Simulation summary

DFT-r2SCAN gives a neutral Ta-on-Ti antisite in TiAlTa2C4 in P2/m (32-atom cell) a mean outward shift of the defect site's first shell of neighbours of 0.009 Å and a largest shift of a host atom of 0.025 Å.

DFT-r2SCAN gives a neutral Ca vacancy defect (VCa) in double perovskite Ca2OsInO6 (40-atom cell) (remark: not the ground state) a mean outward shift of the defect site's first shell of neighbours of 0.137 Å and a largest shift of a host atom of 0.194 Å.